PBEsol predicts that the band of the wag of CH2 bonded to two C (mixed with the C-C stretch of CH2 bonded to two C; C-C stretch of CH bonded to two C and Ir; the lower in wavenumber of 2 such; one mode per cell) at the reacting site after the step O-H* + Ir(MeCp)(chd) → O-Ir(chd)* + MeCpH (chd = 1,3-cyclohexadiene) on α-cristobalite SiO2(101) surface with 4.9 single silanol groups per nm² (A_cell = 1.6 nm²) (remark: not checked against measurements; the product may have lower forms) has an absolute IR intensity A per cell (E-field perpendicular to the surface) of 0.5 km/mol.